When the (001) facet of BaAl4Se7 (space group #7) is calculated with r2SCAN (remark: perhaps lowered by a distortion), the surface energy is 0.39 J/m2. When the (111) facet of MgTaNb2O3 (space group #123) is calculated with r2SCAN (remark: perhaps lowered by a distortion), the surface energy is 0.10 J/m2. When the (118) facet of ScCuAl4 (space group #139) is calculated with r2SCAN, the surface energy is 1.36 J/m2. We ran r2SCAN+rVV10 on the (111) facet of LiSr2Ge3 (space group #70) and found that its surface energy is 0.91 J/m2. When the (100) facet of TeSeO4 (space group #86) is calculated with r2SCAN+rVV10, the surface energy is 0.58 J/m2. We ran r2SCAN on the (131) facet of ordered TiGe0.5Si1.5 (space group #20) and found that its surface energy is 1.69 J/m2. When the (10-1) facet of Cs6Ti2O7 (space group #14) is calculated with r2SCAN, the surface energy is 0.30 J/m2. We ran r2SCAN on the (201) facet of SiC (space group #205) and found that its surface energy is 2.06 J/m2. As measured, SiC (phase not stated) has a mean surface energy of 2.8 J/m² (ceramic). We ran r2SCAN on the (10-10) facet of MgBe13Te14 (space group #143) and found that its surface energy is 0.37 J/m2. We ran r2SCAN+rVV10 on the (0001) surface of ThCu2P2 (space group P-3m1) and found that its surface energy is 0.86 J/m2. We ran PBEsol on the (112) facet of Ti2Pt2AlSb (space group #122) (remark: may be polar) and found that its surface energy is 1.65 J/m2. We ran r2SCAN on the (311) surface of CsAu (space group Fm-3m) and found that its surface energy is 0.20 J/m2. When the (210) surface of Sc2TcAl (space group Fm-3m) is calculated with r2SCAN+rVV10, the surface energy is 1.92 J/m2. When the (010) facet of SrNbO3 (space group #74) is calculated with r2SCAN, the surface energy is 1.32 J/m2. We ran r2SCAN on the (001) facet of InSbS3 (space group #62) and found that its surface energy is 0.08 J/m2. We ran r2SCAN on the (01-12) facet of ScZr7Ru (space group #146) and found that its surface energy is 1.74 J/m2. When the (112) facet of MgAgGa (space group #62) is calculated with r2SCAN (remark: perhaps lowered by a distortion), the surface energy is 0.91 J/m2. We ran r2SCAN+rVV10 on the (0001) facet of C2HN3 (space group #193) and found that its surface energy is 0.11 J/m2. We ran r2SCAN on the (001) facet of PbSc3Te6 (space group #12) and found that its surface energy is 0.25 J/m2. When the (101) facet of Rb4SnO4 (space group #2) is calculated with r2SCAN, the surface energy is 0.33 J/m2. We ran r2SCAN+U on the (11-2) surface of Cr2TiO5 (space group C2/c) and found that its surface energy is 1.50 J/m2. When the (110) facet of SmNi2B2C (space group #139) (non-spin-polarized) is calculated with r2SCAN, the surface energy is 1.79 J/m2. When the (01-18) facet of ZnSi2S (space group #160) is calculated with r2SCAN+rVV10 (remark: may be polar), the surface energy is 1.16 J/m2. When the (01-18) facet of Hf2B2N (space group #166) is calculated with PBEsol, the surface energy is 2.66 J/m2.